DFT results

With RPBE, we obtain for Cu self-diffusion along the coincidence interface of Cu(111) with O-terminated α-Al2O3(0001) (13:4 heterointerface supercell, azimuthal angle 13.9°, misfit strain of -4.2% and -4.2% accommodated in Al2O3) (remark: the same calculation in r2SCAN missed its lab check; an idealized interface; may depend on the cell's width; not relaxed in its magnetic state) an E_m of the Cu vacancy along [-101] of 0.51 eV and an E_m of the Cu vacancy along [1-21] of 0.51 eV.